{"compound": "FeSi-type ruthenium monosilicide", "system": "Ta_i center", "method": "r2SCAN meta-GGA", "remark": "the spin is unsure; a lower state may be missing; the guest may have taken a host atom's site", "unpaired electrons (charge +3)": 0.0, "unpaired electrons (charge +1)": 0.0, "unpaired electrons (charge 0)": 1, "local moment on the Ta atom (charge 0, in its PAW sphere) [μB]": 0.01}
{"compound": "a-In–Ga–Zn–O with cation ratio In:Ga:Zn = 4:2:3", "system": "O atom (bonded to 3 In and 1 Zn; 3.93 Å from the defect) at interstitial H (charge +1; as a hydroxyl; nearest metals Ga at 2.4 Å, In at 2.7 Å, Ga at 2.8 Å, In at 2.8 Å and In at 2.8 Å)", "method": "HSE06 on r2SCAN geometries", "remark": "such values missed their lab check; a learned potential made the glass", "quadrupole coupling C_Q of ¹⁷O [MHz]": -2.03}
{"compound": "gaseous GaMe2(hfac)", "system": "name: (hexafluoroacetylacetonato)dimethylgallium", "method": "ωB97X-D3(BJ)", "Hirshfeld charge on the Ga atom [e]": 0.51, "Hirshfeld charge on each methyl ligand [e]": -0.14, "Hirshfeld charge on the hexafluoroacetylacetonato ligand [e]": -0.23}
{"compound": "the aqueous cleavage of the Si-O bond of SiF3-OSi(OH)3 (a cluster model of SiO2) by H3PO4 with H3O⁺", "system": "3 further explicit waters, etchant at 1 mol/L, its parts already together, associative path", "method": "LC-ωPBE-D3(BJ)/SMD//B3LYP-D4", "remark": "this method missed its lab check; in ωB97M-V/SMD it lies below a neighboring minimum, so is no barrier from that side; a structure keeps a stray imaginary mode; the vibrations don't confirm a saddle", "Gibbs energy of the third transition state relative to the separated reactants (H transfer, 25 °C) [kJ/mol]": 28.9}
{"compound": "H-terminated Si(001)-2×1 (except at the reaction site)", "system": "reaction B(CH3)3(g) → B(CH3)2* + CH3* (dissociative adsorption) at the two atoms of one dimer (bare Si and bare Si), periodic cell with a 2.36 nm² cross section", "method": "transition-state theory on HSE06-D3(BJ)//r2SCAN+rVV10", "remark": "r2SCAN+rVV10 missed its lab check on barriers", "log10 of the rate constant of crossing the barrier in s⁻¹ (from the adsorbed state, 800 °C)": 11.6, "log10 of the rate constant of crossing the barrier in s⁻¹ (from the adsorbed state, 1000 °C)": 11.7}
{"compound": "barium-doped HfO2 in the polar Pca2_1 phase, Ba on 3.12% of cation sites with compensating V_O on 1.56% of O sites", "system": "(001) thin film, in-plane biaxial strain +3%, one Hf31BaO63 quasirandom supercell, homogeneous ferroelectric switching along the Pbcm path in which O²⁻ penetrates the cation planes", "method": "DFT-LDA", "remark": "the same calculation in r2SCAN+rVV10 missed its lab check; real films switch at far lower fields", "intrinsic coercive field from the path's steepest slope (forward) [MV/cm]": 16.6, "intrinsic coercive field from the path's steepest slope (backward) [MV/cm]": 16.4}
{"compound": "the reaction SiClF2* → SiClF* + F* on Si-terminated IrSi(011) (axes b < a < c)", "method": "harmonic transition-state theory on r2SCAN+rVV10//rev-vdW-DF2", "remark": "the same calculation in rev-vdW-DF2 missed its lab check on barriers", "log10 of the forward rate constant in s⁻¹ (200 °C)": 9.6, "log10 of the forward rate constant in s⁻¹ (300 °C)": 10.1, "log10 of the forward rate constant in s⁻¹ (400 °C)": 10.4, "log10 of the backward rate constant in s⁻¹ (300 °C, per site at unit coverages)": 5.8}
{"compound": "Rh", "space_group": "Fm-3m", "system": "free-standing 0.66 nm thick (111) film, 3 atomic layers, 300 K, current along [1-21]", "method": "r2SCAN meta-GGA", "remark": "not checked against measurements", "ballistic conductance per width (Fermi level shifted by -0.2 eV) [G₀/nm]": 18.1, "ballistic conductance per width (Fermi level shifted by -0.1 eV) [G₀/nm]": 18.0, "ballistic conductance per width (Fermi level shifted by +0.1 eV) [G₀/nm]": 16.5, "ballistic conductance per width (Fermi level shifted by +0.2 eV) [G₀/nm]": 16.6}
{"compound": "amorphous InGaZnO4 (cooled at 3 K/ps)", "system": "O atom (bonded to 1 In, 1 Ga and 2 Zn; 3.16 Å from the defect) at an O vacancy (charge 0; the missing O was bonded to 2 In, 1 Ga and 1 Zn; nearest metals Ga at 1.5 Å, Zn at 1.8 Å, In at 2.0 Å, In at 2.5 Å and Zn at 3.3 Å)", "method": "r2SCAN meta-GGA", "remark": "such values missed their lab check; a learned potential made the glass", "quadrupole coupling C_Q of ¹⁷O [MHz]": 2.88, "field-gradient asymmetry η": 0.22}
{"compound": "HfO2 (amorphous) on WS2 (monolayer)", "system": "Hf atom (bonded to 6 O at 1.93 to 2.26 Å; 6.6 Å into the amorphous HfO2 from the interface) in a stack", "method": "PBEsol ΔSCF on HSE06+D3(BJ) geometries", "remark": "atoms' shifts narrowly missed their lab check; one small model of the interface; the frozen core made Hf's shifts 21% too large in test molecules", "core-level Hf 4f binding-energy shift (relative to the mean line inside the amorphous HfO2) [eV]": 0.09, "initial-state part of the Hf 4f shift (relative to the mean line inside the amorphous HfO2) [eV]": 0.04, "final-state (screening) part of the Hf 4f shift (relative to the mean line inside the amorphous HfO2) [eV]": 0.05}
{"compound": "a-Ga2O3", "system": "O atom (bonded to 3 Ga at 1.82 to 1.98 Å) (the higher in coupling of 2 such), defect-free, melt-quenched sample 4", "method": "LAK on r2SCAN geometries", "remark": "such values missed their lab check; a learned potential made the glass", "quadrupole coupling C_Q of ¹⁷O [MHz]": 5.07}
{"compound": "isolated neutral Nb–Mo atom pair", "system": "spin-polarized (unrestricted), lowest state found", "method": "scalar-relativistic r2SCAN", "net number of unpaired spins (0.9 Å apart)": 1, "net number of unpaired spins (1 Å apart)": 1, "net number of unpaired spins (1.1 Å apart)": 1, "net number of unpaired spins (1.2 Å apart)": 1, "net number of unpaired spins (1.3 Å apart)": 1, "net number of unpaired spins (1.4 Å apart)": 1}